DFT results

| formula | space group | system | method | remark | Hf-177 isotropic HFCC [MHz] | ¹⁷⁷Hf dipolar HFC A<sub>dip</sub> (A∥ = A<sub>iso</sub> + 2A_dip) [MHz] |
|---|---|---|---|---|---|---|
| monoclinic HfO<sub>2</sub> | P2<sub>1</sub>/c, #14 | V<sub>O</sub>-Nb<sub>Hf</sub> associate, charge 0, spin 1/2, on the O site with 4 Hf at a mean 2.20 Å, about C1 symmetry, nucleus: Hf with 6 O at 2.02 to 2.26 Å, 3.33 Å from the atom with the most spin | DD-PBE0 on HSE06 geometries | hardly checked against measurements for such a metal; the isotropic part lacks core polarization | -12.4 | -1.18 |